Simulation summary

crystal  symmetry  theory  enthalpy of formation [eV/atom]
monoclinic Ba3CoTa2O9  C2/m  PBE+U  -3.20